{"compound": "ScAgSe₂(101̄0) surface", "space_group": "P3̄m1", "system": "thickness t = 10.0 Å", "method": "PBEsol", "surface energy [J/m2]": 0.60}
{"compound": "ScGe₂(001) surface", "space_group": "Cmcm", "system": "thickness t = 9.4 Å", "method": "HISS", "remark": "doubtful: it includes the strain energy of another functional's geometry", "surface energy [J/m2]": 1.23}
{"compound": "BaB₆(110) surface", "space_group": "Pm3̄m", "system": "thickness t = 12.0 Å", "method": "r2SCAN", "surface energy [J/m2]": 2.76}
{"compound": "Ti₄C₂SSe(112̄0) surface", "space_group": "P6̄m2", "system": "thickness t = 4.8 Å", "method": "PBEsol", "surface energy [J/m2]": 2.34}
{"compound": "RbTlZn2Sb2", "space_group": "P-3m1", "system": "(11-20) surface, 6.8 Å film", "method": "r2SCAN", "surface energy [J/m2]": 0.43}
{"compound": "Ta₄MoCr(110) surface", "space_group": "P4/mmm", "system": "thickness t = 11.2 Å", "method": "PET-OMat-S (machine-learned potential)", "surface energy [J/m2]": 2.45}
{"compound": "RbSrCl₂Br(100) surface", "space_group": "P4/mbm", "system": "thickness t = 3.8 Å", "method": "WC", "remark": "doubtful: it includes the strain energy of another functional's geometry", "surface energy [J/m2]": 0.30}
{"compound": "YHf₅N₆(010) surface", "space_group": "C2/m", "system": "thickness t = 14.5 Å", "method": "r2SCAN+SOC", "remark": "doubtful: it includes the strain energy of another functional's geometry", "surface energy [J/m2]": 3.16}
{"compound": "Mo4BSi", "space_group": "P4/mcc", "system": "(110) surface, 8.1 Å film", "method": "HSE06", "remark": "doubtful: it includes the strain energy of another functional's geometry", "surface energy [J/m2]": 3.00}
{"compound": "LaIr₄Ge₆(001) surface", "space_group": "I4̄2m", "system": "thickness t = 8.9 Å", "method": "r2SCAN", "surface energy [J/m2]": 1.19}
{"compound": "In₃PAs₂(100) surface", "space_group": "I4̄m2", "system": "thickness t = 8.5 Å", "method": "r2SCAN", "surface energy [J/m2]": 0.61}
{"compound": "HfPd₅Cu₂(100) surface", "space_group": "I4/mmm", "system": "thickness t = 6.0 Å", "method": "r2SCAN", "surface energy [J/m2]": 1.89}
{"compound": "Mg₄Au₃In(101̄0) surface", "space_group": "R3̄m", "system": "thickness t = 4.1 Å", "method": "r2SCAN", "surface energy [J/m2]": 0.90}
{"compound": "MoNi4", "space_group": "I4/m", "system": "(100) surface, 8.5 Å film", "method": "HSE06", "remark": "doubtful: it includes the strain energy of another functional's geometry", "surface energy [J/m2]": 2.98}
{"compound": "NaAgIn2Te4", "space_group": "I-42m", "system": "(100) surface, 9.6 Å film", "method": "r2SCAN", "surface energy [J/m2]": 0.53}
{"compound": "Ca₃AgGa₃Sn₂(101̄0) surface", "space_group": "P6̄2m", "system": "thickness t = 18.8 Å", "method": "MACE-MPA-0 (machine-learned potential)", "surface energy [J/m2]": 0.68}